DFT results

Task: estimate the PET-OMAD-S (machine-learned potential) result for the yttrium tantalum oxide YTaO4 (space group C2/c).
Answer: relative energy vs. Pmn21 ordering 53.07 meV per atom

Q: What does HSE06+D3(BJ) give for GeSiO4 (space group P2/m) (remark: doubtful: it includes the strain energy of another functional's geometry)?
A: The relative energy vs. Pmn21 ordering is -2.934 meV per atom.

Q: What does HSE06 give for the gallium aluminum arsenide GaAlAs2 (space group Cm) (ordered P3m1 structure) (remark: doubtful: it includes the strain energy of another functional's geometry)?
A: The relative energy vs. Pmn21 ordering is 0.118 meV per atom.

Task: estimate the PBE+D3(BJ) result for W2Se3Te (space group Pmm2).
Answer: relative energy vs. Pmn21 ordering -0.055 meV per atom

Task: estimate the PET-OMAD-S+D3(BJ) (machine-learned potential) result for W2S3Se (space group Cm).
Answer: relative energy vs. Pmn21 ordering 2.379 meV per atom

Task: estimate the PET-OMat-S+D3(BJ) (machine-learned potential) result for LiGaS2 (space group P-4m2).
Answer: relative energy vs. Pmn21 ordering -77.65 meV per atom

Q: What does LDA give for Sn2SSe (space group Cm)?
A: The relative energy vs. Pmn21 ordering is 0.907 meV per atom.

Task: estimate the HSE06 result for the indium gallium arsenide InGaAs2 (space group Pmm2) (remark: doubtful: it includes the strain energy of another functional's geometry).
Answer: relative energy vs. Pmn21 ordering 5.819 meV per atom